Formula, Space group, System, Theory, Remark, Surface energy [J/m2]
MgYAu2Zn2, P-3m1, "(11-20) surface, 8.9 Å film", r2SCAN+D3(BJ), -, 1.5
AgInTe2 (silver indium telluride), #33, "(010) surface, 4.5 Å slab", r2SCAN+D3(BJ)-ATM, -, 0.3
ScZrGa4, #44, "(010) surface, 9.8 Å slab", r2SCAN, -, 1.6
HfPo, Fm-3m, "(001) surface, 11.9 Å film", r2SCAN, -, -1.2
Fe2PtPdNi2, #123, "(101) surface, 7.7 Å slab", MACE-MPA-0 (machine-learned potential), -, 2.0
CaPdAgSi2, #119, "(100) surface, 8.4 Å slab", PET-OMAD-S (machine-learned potential), -, 1.1
YAuO2, R-3m, "(10-10) surface, 10.2 Å film", MACE-MPA-0 (machine-learned potential), -, 1.6
Sc6ZnTe2, #189, "(10-10) surface, 6.7 Å slab", HSE06, doubtful: it includes the strain energy of another functional's geometry, 0.9
Ru2CoCu, P-6m2, "(11-20) surface, 5.2 Å film", PBEsol, -, 2.9
Hf5MoN6, #189, "(10-10) surface, 9.2 Å slab", PET-OMat-S (machine-learned potential), -, 1.9
VWTaC3, #156, "(11-20) surface, 9.2 Å slab", SG4, doubtful: it includes the strain energy of another functional's geometry, 3.1
MgYPt2, #225, "(110) surface, 7.0 Å slab", HSE06, doubtful: it includes the strain energy of another functional's geometry, 1.0
ScMnGe, #129, "(001) surface, 20.2 Å slab", PET-OMat-S (machine-learned potential), -, 0.7
SrRu2Ge2, #70, "(001) surface, 9.7 Å slab", rMS-RPBEl, doubtful: it includes the strain energy of another functional's geometry, 2.1
TaNb2W3, P4/mmm, "(110) surface, 6.8 Å film", r2SCAN, -, 3.0
Hf2Zr2C3, #2, "(001) surface, 5.6 Å slab", r2SCAN, -, 2.2
SrZrO3 (SZO), #15, "(110) surface, 11.1 Å slab", r2SCAN+D3(BJ), -, 1.8
Ti4Nb2CN5, C2/m, "(100) surface, 9.1 Å film", HSE06, doubtful: it includes the strain energy of another functional's geometry, 2.6
Nb4W2Mo3, #164, "(11-20) surface, 4.5 Å slab", r2SCAN, -, 2.9
NbTe4 (niobium tetratelluride), #124, "(100) surface, 13.0 Å slab", MACE-MPA-0 (machine-learned potential), -, 0.1
MgLaRu, #189, "(10-10) surface, 12.5 Å slab", HSE06, doubtful: it includes the strain energy of another functional's geometry, 0.8
Sc3PdO, #140, "(100) surface, 12.1 Å slab", HSE06, doubtful: it includes the strain energy of another functional's geometry, 1.4
NbRh5, #65, "(100) surface, 5.7 Å slab", LDA, doubtful: it includes the strain energy of another functional's geometry, 3.3
Sc5ZrRh4, #123, "(110) surface, 9.0 Å slab", r2SCAN+SOC, doubtful: it includes the strain energy of another functional's geometry, 1.6